Calculated properties

With r²SCAN+rVV10, we obtain for GdUH$_{2}$I$_{4}$ (space group P$\bar{6}$m2) (temp. 600 K) a frequency below which heat is carried (50%) of 43 cm-1 and a frequency below which heat is carried (90%) of 82 cm-1. Calculations on chalcopyrite CuAlTe$_{2}$ (temp. 600 K) with r²SCAN+rVV10 yield a frequency below which heat is carried (50%) of 32 cm-1 and a frequency below which heat is carried (90%) of 80 cm-1. Calculations on La4MgSi3O13 (space group P63) (at 300 K) with r²SCAN yield a frequency below which heat is carried (50%) of 49 cm-1 and a frequency below which heat is carried (90%) of 174 cm-1. Calculations on Li$_{4}$SeO$_{5}$ (space group C2/c) (temp. 600 K) with r²SCAN yield a frequency below which heat is carried (50%) of 77 cm-1 and a frequency below which heat is carried (90%) of 163 cm-1. Calculations on MgFeCrO$_{4}$ (space group P4$_{1}$22) (temp. 600 K) with r²SCAN+U yield a frequency below which heat is carried (50%) of 90 cm-1 and a frequency below which heat is carried (90%) of 191 cm-1. With r²SCAN, we obtain for Na$_{2}$PdO$_{3}$ (space group C2/m) (temp. 600 K) a frequency below which heat is carried (50%) of 99 cm-1 and a frequency below which heat is carried (90%) of 233 cm-1. Calculations on Al$_{3}$AsSe$_{3}$ (space group Cm) (temp. 600 K) with r²SCAN+rVV10 yield a frequency below which heat is carried (50%) of 52 cm-1 and a frequency below which heat is carried (90%) of 118 cm-1. With r²SCAN+U, we obtain for Rb$_{2}$CoF$_{6}$ (space group Fm$\bar{3}$m) (temp. 300 K) a frequency below which heat is carried (50%) of 47 cm-1 and a frequency below which heat is carried (90%) of 86 cm-1. With r²SCAN, we obtain for MgZnGeO$_{4}$ (space group P4$_{1}$22) (temp. 300 K) a frequency below which heat is carried (50%) of 62 cm-1 and a frequency below which heat is carried (90%) of 119 cm-1. With r²SCAN, we obtain for hexagonal NiSe (space group P63/mmc) (at 300 K) a frequency below which heat is carried (50%) of 99 cm-1 and a frequency below which heat is carried (90%) of 163 cm-1. With r²SCAN, we obtain for rock salt ZrC (space group Fm$\bar{3}$m) (temp. 300 K) a frequency below which heat is carried (50%) of 165 cm-1 and a frequency below which heat is carried (90%) of 279 cm-1. Calculations on La$_{2}$Te$_{2}$S (space group Cmc2$_{1}$) (temp. 600 K) with r²SCAN+rVV10 yield a frequency below which heat is carried (50%) of 36 cm-1 and a frequency below which heat is carried (90%) of 93 cm-1.